Computed values

crystal	symmetry	system	functional	remark	result
monoclinic HfO2	-	Ni_i defect, total magnetic moment 1 μB for q = -1 and 0 μB for q = -2	r2SCAN meta-GGA	one charge is never the lowest (negative U); one vibration describes it poorly; from an extrapolated curve; such barriers missed their lab check, and real ones can be far lower	Marcus capture barrier (electron capture at charge -1) 0.14 eV
In3AlAs4	No. 215	Sr_Al defect, alloy with an ordered atomic arrangement	DD-RSH-CAM	spin-orbit coupling matters here, and is left out; this method missed its lab check	transition level above valence band (0/-1) 0.37 eV; transition level below conduction band (0/-1) 0.79 eV
a-InGaZnO (In:Ga:Zn = 4:1:1)	-	nearest metal to an H on metal at interstitial H (charge -1)	LAK ΔSCF on r2SCAN geometries	not checked against measurements; a learned potential made the glass; some sites include a lasting rearrangement of the glass; most sites probably have a lower form	scatter (1σ) of the core-level Zn 2p binding-energy shift (over 10 sites where that is Zn) 0.20 eV
unsupported ML h-BN	-	one impact of a neutral 5 eV H atom, θ = 0°, impact parameters 0.71 Å to the topmost B and 0.73 Å to the topmost N, T = 0 K, depth z positive into the slab from the highest host atom, z < 0 above it	r2SCAN molecular dynamics	one trajectory, not a mean	kinetic energy of the slab (at 0.3 fs) 0.00 eV; kinetic energy of the slab (at 2.3 fs) 0.00 eV; kinetic energy of the slab (at 4.4 fs) 0.00 eV; kinetic energy of the slab (at 6.7 fs) 0.06 eV; kinetic energy of the slab (at 8.5 fs) 0.37 eV; kinetic energy of the slab (at 11.5 fs) 0.95 eV
Ru(0001), with a quarter layer of O in hcp hollows (2×2)	-	band of the bend of CH bonded to two C and Ru (mixed with the skeletal bend at CH bonded to two C and Ru; the 7th highest in wavenumber of 7 such; 10 modes per cell) at the reacting site after the step RuCp2 → Ru(C5H5)* + C5H5*, 1.0 nm² cell	r2SCAN+rVV10	such values missed their lab check in r2SCAN+rVV10; the product may have lower forms	harmonic wavenumber of the band's lowest mode 747 cm-1; harmonic wavenumber of the band's highest mode 836 cm-1
Al substituting for Ga near the a-Al2O3/a-InGaZnO4 interface	-	distance to interface 1 = 6.3 Å, in a-InGaZnO4, O coordination number 4	HSE06 hybrid DFT	one site in one model; shallow levels aren't counted	stable charge across the gap of amorphous InGaZnO4 0.00 e
reaction 2 HfSi(s) + SiH2I2(g) → 3/2 HfSi2(s) + 1/2 HfI4(g) + H2(g)	-	-	r2SCAN+rVV10//rev-vdW-DF2	this method missed its lab check, putting depositions too far uphill	electronic reaction energy -0.55 eV; reaction free energy with each gas at 1 bar (200 °C) -0.79 eV; reaction free energy with each gas at 1 bar (300 °C) -0.83 eV; reaction free energy with each gas at 1 bar (400 °C) -0.88 eV
tetragonal PbTiO3	P4mm	Ni on Ti's site	r2SCAN meta-GGA	-	Bader charge of the Ni atom (defect charge +1) 1.47 e; Bader charge of the Ni atom (defect charge -2) 1.30 e
cubic BAs	No. 216	Co_i defect, net charge: +1, unpaired electrons: 2, free-carrier scattering omitted	HSE06 (partly with r2SCAN force constants) + T-matrix and Boltzmann transport	the same calculation in r2SCAN missed its lab check on dopants that give free carriers; leaves out scattering by the defect's spin or reorientation; from a small supercell, whose images affect the defect strongly	lattice thermal conductivity at 300 K (1e17 defects/cm³) 1580 W/(m K); lattice thermal conductivity at 300 K (1e18 defects/cm³) 1260 W/(m K); lattice thermal conductivity at 300 K (1e19 defects/cm³) 523 W/(m K); lattice thermal conductivity at 300 K (1e20 defects/cm³) 158 W/(m K); lattice thermal conductivity at 300 K (1e21 defects/cm³) 63.8 W/(m K)
O_i point defect near the interface of a-HfO2 on a-InGa3Zn2O8	-	in a-InGa3Zn2O8, 0.3 Å from interface 1, nearest neighbours 1 O + 2 Zn (q = +1) and 2 Hf + 2 Zn (q = -2)	HSE06 hybrid DFT	one site in one model; shallow levels aren't counted; includes a wider rearrangement of the stack	stable charge with the Fermi level at the VBM of amorphous InGa3Zn2O8 1 e; stable charge with the Fermi level at the CBM of amorphous InGa3Zn2O8 -2 e
the reaction NH3* + F* → NH2* + HF* on Rh(100)	-	-	rev-vdW-DF2	this method missed its lab check; a lower minimum lies just before the saddle	activation barrier from the separately adsorbed reactants 0.63 eV
a-GaZnO (Ga:Zn = 5:1)	-	O atom (neighbours Ga at 1.84 Å (which has 4 O), Ga at 1.91 Å (5 O), Ga at 1.98 Å (5 O)), undefected host, quenched structure no. 5, broadening width 1 eV, energies corrected to reproduce the experimental peak in ZnO	r2SCAN with half a core hole	such values missed their lab check; a learned potential made the glass	onset of the O K-edge absorption (where the cross-section reaches 0.25 Mb) 532.93 eV; centroid of the O K-edge absorption (over 528 to 548 eV) 539.32 eV; peak energy of the O K-edge absorption (1st of 2 peaks) 534.9 eV; peak energy of the O K-edge absorption (2nd of 2 peaks) 544.8 eV